Relaxed structures from a DFT study of Tc on Ge's site in GeO2 (P42/mnm)

They can include metastable forms and reference structures, such as a clean host or a free molecule. Learned potentials proposed many of the starting structures, and made any amorphous part.

A periodic cell (Ge47O96Tc, charge +2, net moment 1 μB), relaxed in r2SCAN:
144
Lattice="0 8.8232 8.6103 8.8232 0 -8.6103 0 8.8232 -8.6103" pbc="T T T"
O 7.476 7.477 -14.318
O 7.967 5.268 -12.903
Ge 6.617 6.618 -12.88
O 5.267 7.968 -12.903
O 7.973 9.688 -12.91
O 7.476 7.476 -11.469
Ge 4.41 8.825 -11.475
O 5.764 10.186 -11.479
O 7.472 11.911 -11.474
O 7.972 5.263 -10.045
Ge 6.617 6.618 -10.045
O 5.262 7.973 -10.045
O 3.55 9.685 -10.045
O 7.975 9.689 -10.045
Ge 6.622 11.024 -10.045
O 5.273 12.398 -10.045
O 7.955 14.104 -10.045
O 7.471 3.049 -8.611
O 5.759 5.759 -8.621
O 3.049 7.471 -8.611
O 7.476 7.476 -8.621
Ge 4.41 8.825 -8.615
Ge 0.049 8.873 -8.604
O 5.764 10.186 -8.611
O 7.472 11.911 -8.616
Ge 4.362 13.186 -8.604
O 5.762 14.586 -8.58
O 7.472 16.296 -8.58
O 7.965 0.848 -7.177
Ge 6.615 2.206 -7.174
O 5.262 3.548 -7.18
O 3.547 5.262 -7.18
O 7.967 5.268 -7.187
Ge 2.205 6.616 -7.174
Ge 6.617 6.618 -7.21
O 0.848 7.966 -7.177
O 5.267 7.968 -7.187
O 3.554 9.681 -7.181
O 7.973 9.688 -7.18
Ge 2.206 11.029 -7.161
Ge 6.619 11.03 -7.174
O 5.269 12.387 -7.177
O 7.959 14.099 -7.178
Ge 6.617 15.441 -7.087
Ge 8.819 4.416 -5.76
O 5.758 5.758 -5.772
O 7.477 7.477 -5.772
Ge 4.416 8.82 -5.76
O 5.764 1.346 -5.739
O 3.061 3.062 -5.74
O 7.471 3.066 -5.741
Ge 4.405 4.406 -5.748
O 1.346 5.764 -5.739
O 3.065 7.471 -5.741
Ge 0.006 8.83 -5.732
O 1.35 10.174 -5.74
O 5.764 10.17 -5.741
O 3.061 11.885 -5.74
O 7.471 11.889 -5.739
Ge 4.405 13.229 -5.732
Ge 8.819 13.239 -5.72
O 5.758 14.582 -5.707
Ge 6.617 6.618 -4.393
O 3.554 0.858 -4.299
Ge 6.619 2.206 -4.306
O 0.857 3.555 -4.299
O 5.269 3.564 -4.303
O 3.563 5.27 -4.303
O 7.959 5.276 -4.302
Ge 2.206 6.62 -4.306
O 0.864 7.973 -4.3
O 5.275 7.96 -4.302
O 3.554 9.681 -4.326
O 7.965 9.672 -4.303
Ge 2.206 11.029 -4.306
Ge 6.615 11.029 -4.306
O 0.858 12.377 -4.326
O 5.262 12.371 -4.3
O 3.547 14.086 -4.3
O 3.051 3.052 -2.871
Ge 0.001 4.41 -2.864
Ge 4.362 4.363 -2.875
O 1.363 5.764 -2.868
O 5.762 5.763 -2.9
O 3.087 7.473 -2.864
O 7.472 7.473 -2.9
Ge 0.002 8.826 -2.867
Ge 4.376 8.859 -2.904
O 5.762 10.148 -2.864
O 1.354 10.178 -2.87
O 3.057 11.881 -2.87
O 7.471 11.872 -2.868
Ge 0.036 13.199 -2.904
Ge 4.409 13.233 -2.867
O 1.324 14.586 -2.864
O 5.759 14.583 -2.858
O 3.049 16.295 -2.868
Ge 2.206 2.206 -1.435
O 0.861 3.551 -1.435
O 3.574 5.274 -1.435
Ge 2.2 6.623 -1.435
Tc 6.617 6.618 -1.435
O 0.866 7.976 -1.435
O 5.28 7.955 -1.435
O 3.564 9.671 -1.435
O 7.961 9.661 -1.435
Ge 2.206 11.029 -1.435
Ge 6.612 11.035 -1.435
O 0.848 12.387 -1.435
O 5.259 12.369 -1.435
O 3.545 14.083 -1.435
Ge 2.211 15.436 -1.435
O 0.837 16.785 -1.435
O 1.36 1.36 0.001
O 3.052 3.052 0.001
Ge 0.001 4.41 -0.005
O 1.363 5.764 -0.001
O 3.087 7.473 -0.005
Ge 0.002 8.826 -0.002
Ge 4.376 8.859 0.034
O 5.762 10.148 -0.005
O 1.354 10.178 0
O 3.057 11.881 0
Ge 0.036 13.199 0.034
Ge 4.409 13.233 -0.002
O 1.324 14.586 -0.005
O 0.857 3.555 1.429
O 3.563 5.269 1.433
Ge 2.206 6.62 1.437
O 0.864 7.973 1.43
O 5.275 7.96 1.432
Ge 2.206 11.029 1.437
O 3.554 9.681 1.457
O 0.858 12.377 1.457
O 1.346 5.764 2.87
O 3.065 7.471 2.871
Ge 0.006 8.83 2.862
Ge 4.416 8.82 2.89
O 1.35 10.174 2.87
Ge 2.205 6.616 4.304
O 0.848 7.966 4.307
Ge 2.206 11.029 4.292
Ge 0.049 8.873 5.735
O 1.36 10.183 5.74

A periodic cell (Ge47O96Tc, charge +1, net moment 2 μB), relaxed in r2SCAN:
144
Lattice="0 8.8232 8.6103 8.8232 0 -8.6103 0 8.8232 -8.6103" pbc="T T T"
O 7.473 7.474 -14.347
O 7.97 5.272 -12.915
Ge 6.62 6.621 -12.903
O 5.271 7.97 -12.915
O 7.964 9.682 -12.888
Ge 8.822 4.411 -11.482
O 7.472 7.473 -11.47
Ge 4.41 8.823 -11.482
O 5.755 10.178 -11.475
O 7.468 11.891 -11.475
O 7.968 5.26 -10.044
Ge 6.616 6.616 -10.042
O 5.259 7.968 -10.044
O 3.541 9.678 -10.043
O 7.965 9.681 -10.036
Ge 6.615 11.031 -10.043
O 5.264 12.382 -10.045
O 7.968 14.106 -10.043
O 7.478 3.048 -8.61
Ge 4.411 4.412 -8.61
O 5.758 5.759 -8.61
O 3.047 7.478 -8.61
O 7.469 7.47 -8.61
Ge 4.413 8.825 -8.61
O 5.755 10.179 -8.61
O 7.468 11.891 -8.61
Ge 8.821 13.233 -8.61
Ge 6.588 2.235 -7.166
O 5.261 3.562 -7.175
O 3.561 5.262 -7.175
O 7.968 5.26 -7.176
Ge 2.234 6.589 -7.166
Ge 6.616 6.616 -7.179
O 5.26 7.968 -7.176
O 3.541 9.678 -7.177
O 7.965 9.681 -7.184
Ge 6.615 11.032 -7.177
Ge 2.232 11.055 -7.151
O 5.264 12.382 -7.176
O 7.968 14.105 -7.177
Ge 6.591 15.415 -7.151
O 7.952 0.871 -7.116
O 0.871 7.952 -7.115
O 7.472 7.473 -5.75
O 5.756 1.357 -5.735
O 3.062 3.063 -5.743
O 7.466 3.067 -5.735
Ge 4.411 4.412 -5.731
Ge 8.822 4.411 -5.739
O 1.356 5.756 -5.734
O 5.76 5.761 -5.743
O 3.067 7.467 -5.734
Ge 0 8.823 -5.677
Ge 4.41 8.823 -5.738
O 1.349 10.173 -5.737
O 5.755 10.178 -5.745
O 3.064 11.888 -5.726
O 7.468 11.891 -5.745
Ge 4.411 13.235 -5.739
O 5.758 14.582 -5.726
Ge 6.612 2.211 -4.297
O 5.266 3.557 -4.303
O 3.557 5.266 -4.303
O 7.97 5.272 -4.305
Ge 2.21 6.613 -4.297
Ge 6.62 6.621 -4.317
O 0.858 7.965 -4.277
O 5.271 7.971 -4.305
O 3.551 9.676 -4.305
O 7.964 9.682 -4.333
Ge 2.202 11.026 -4.292
Ge 6.612 11.034 -4.313
O 0.853 12.375 -4.305
O 5.266 12.381 -4.307
O 3.556 14.09 -4.307
O 3.064 3.065 -2.884
Ge 4.411 4.412 -2.87
O 1.354 5.756 -2.865
O 5.758 5.759 -2.884
O 3.067 7.469 -2.865
O 7.473 7.474 -2.873
Ge 4.412 8.824 -2.871
Ge 8.822 8.824 -2.933
O 1.35 10.174 -2.86
O 5.756 10.18 -2.876
O 3.062 11.886 -2.866
O 7.466 11.891 -2.876
Ge 0 13.236 -2.871
Ge 4.411 13.235 -2.879
O 1.356 14.58 -2.875
O 5.76 14.584 -2.866
O 3.066 16.29 -2.875
Ge 0 8.823 -2.845
Ge 2.231 2.232 -1.459
Ge 6.591 6.592 -1.459
O 7.951 9.695 -1.495
O 0.871 16.775 -1.494
O 0.854 3.542 -1.432
O 3.558 5.265 -1.434
Ge 2.208 6.615 -1.432
O 0.857 7.966 -1.426
O 5.281 7.969 -1.432
O 3.563 9.679 -1.433
Ge 2.207 11.031 -1.431
Ge 6.588 11.058 -1.444
O 0.855 12.387 -1.433
O 5.261 12.385 -1.435
O 3.561 14.085 -1.435
Ge 2.235 15.412 -1.444
Tc 0 0 0
O 1.359 1.36 0
O 3.061 3.062 0
Ge 0.001 4.414 0
Ge 4.411 4.412 0
O 1.355 5.756 0
O 5.761 5.762 0
O 3.067 7.468 0
O 7.463 7.464 0
Ge 0 8.823 0
Ge 4.409 8.822 0
O 1.353 10.177 0
O 5.775 10.169 0
O 3.064 11.888 0
O 1.345 14.599 0
O 0.854 3.541 1.433
O 3.558 5.265 1.435
Ge 2.207 6.616 1.433
O 0.857 7.966 1.427
O 5.282 7.969 1.433
O 3.563 9.679 1.434
Ge 2.207 11.031 1.432
O 0.855 12.387 1.434
Ge -0.001 8.824 2.846
O 1.354 5.756 2.865
O 3.067 7.469 2.865
Ge 4.412 8.824 2.872
O 1.35 10.174 2.86
Ge 0 13.236 2.872
Ge 2.21 6.613 4.298
O 0.858 7.965 4.278
O 3.551 9.676 4.305
Ge 2.202 11.026 4.293
O 0.852 12.375 4.305
O 1.349 10.173 5.737

A periodic cell (Ge47O96Tc, net moment 3 μB), relaxed in r2SCAN:
144
Lattice="0 8.8232 8.6103 8.8232 0 -8.6103 0 8.8232 -8.6103" pbc="T T T"
O 7.476 7.471 -14.35
O 7.966 5.267 -12.911
Ge 6.618 6.62 -12.916
O 5.284 7.98 -12.926
O 7.966 9.68 -12.914
Ge 8.82 4.408 -11.478
O 7.469 7.476 -11.477
Ge 4.421 8.833 -11.492
Ge 8.821 8.825 -11.478
O 5.763 10.175 -11.479
O 7.471 11.883 -11.479
Ge 8.814 13.226 -11.492
O 7.964 5.266 -10.045
Ge 6.614 6.617 -10.045
O 5.25 7.958 -10.045
O 3.546 9.662 -10.045
O 7.965 9.682 -10.045
Ge 6.617 11.029 -10.045
O 5.27 12.377 -10.045
O 7.984 14.1 -10.045
Ge 8.802 0.021 -8.599
O 7.473 3.062 -8.605
Ge 4.432 4.391 -8.599
Ge 8.82 4.408 -8.611
O 5.763 5.76 -8.606
O 7.469 7.476 -8.612
Ge 4.421 8.833 -8.597
Ge 8.821 8.825 -8.612
O 5.763 10.175 -8.611
O 3.064 11.881 -8.612
O 7.471 11.883 -8.611
Ge 8.814 13.226 -8.597
O 5.766 14.583 -8.612
O 3.085 7.497 -8.513
O 7.962 0.861 -7.167
Ge 6.617 2.206 -7.174
O 5.272 3.551 -7.167
O 3.562 5.262 -7.168
O 7.966 5.267 -7.178
Ge 6.618 6.62 -7.173
O 0.85 7.974 -7.167
O 5.284 7.98 -7.163
O 3.568 9.696 -7.163
O 7.966 9.68 -7.176
Ge 2.208 11.03 -7.173
Ge 6.617 11.029 -7.171
O 5.268 12.378 -7.176
O 7.951 14.078 -7.163
Ge 6.616 15.439 -7.173
Ge 2.206 6.618 -7.124
O 5.763 1.352 -5.742
O 3.058 3.065 -5.739
O 7.471 3.06 -5.742
Ge 4.409 4.414 -5.735
Ge 8.819 4.408 -5.746
O 1.348 5.76 -5.711
O 5.758 5.765 -5.739
O 3.063 7.475 -5.711
O 7.476 7.471 -5.74
Ge 0.002 8.821 -5.735
Ge 4.415 8.827 -5.733
O 1.353 10.17 -5.739
O 5.763 10.175 -5.737
O 3.058 11.888 -5.74
O 7.471 11.883 -5.737
Ge 4.409 13.237 -5.744
Ge 8.819 13.231 -5.733
O 5.758 14.588 -5.74
O 3.568 0.872 -4.316
Ge 2.208 2.207 -4.306
Ge 6.617 2.206 -4.309
O 0.855 3.554 -4.301
O 5.268 3.555 -4.303
O 3.557 5.266 -4.296
O 7.951 5.255 -4.316
Ge 2.206 6.618 -4.284
Ge 6.616 6.615 -4.306
O 0.854 7.969 -4.296
O 5.269 7.968 -4.301
O 3.556 9.681 -4.301
O 7.962 9.684 -4.312
Ge 2.203 11.029 -4.306
Ge 6.617 11.029 -4.305
O 0.843 12.363 -4.316
O 5.272 12.374 -4.312
O 3.562 14.085 -4.312
O 1.327 14.562 -2.966
O 3.085 16.32 -2.966
O 3.064 3.058 -2.867
Ge 4.413 4.41 -2.867
O 1.349 5.761 -2.861
O 5.766 5.76 -2.867
O 3.062 7.474 -2.861
O 7.471 7.475 -2.873
Ge 4.415 8.827 -2.868
Ge 8.802 8.844 -2.88
O 1.348 10.178 -2.867
O 5.761 10.173 -2.874
O 3.063 11.883 -2.873
O 7.473 11.885 -2.874
Ge 4.432 13.214 -2.88
O 5.763 14.584 -2.873
Ge 2.205 2.203 -1.434
O 0.854 3.553 -1.434
O 3.558 5.266 -1.434
Ge 2.206 6.618 -1.434
Ge 6.621 6.619 -1.434
O 0.854 7.97 -1.434
O 5.27 7.97 -1.434
O 3.558 9.682 -1.434
O 7.948 9.699 -1.434
Ge 2.206 11.033 -1.434
Ge 6.617 11.029 -1.434
O 0.865 12.396 -1.434
O 5.286 12.36 -1.434
O 3.606 14.04 -1.434
Tc 2.206 15.441 -1.434
O 0.805 16.841 -1.434
O 1.348 1.352 0.004
Ge 4.413 4.41 -0.001
O 1.349 5.761 -0.007
O 3.062 7.474 -0.007
O 7.471 7.475 0.004
Ge 4.415 8.827 -0.001
O 1.348 10.178 -0.002
O 5.761 10.173 0.006
O 3.063 11.883 0.004
O 1.327 14.562 0.098
O 0.855 3.554 1.432
O 3.557 5.266 1.427
Ge 2.206 6.618 1.416
O 0.854 7.969 1.427
O 5.269 7.968 1.432
O 3.556 9.681 1.432
Ge 2.203 11.029 1.437
O 0.843 12.363 1.447
O 1.348 5.76 2.842
O 3.063 7.475 2.842
Ge 0.002 8.821 2.866
Ge 4.415 8.827 2.864
O 1.353 10.17 2.871
Ge 2.206 6.618 4.255
O 0.85 7.974 4.299
O 1.348 10.175 5.737
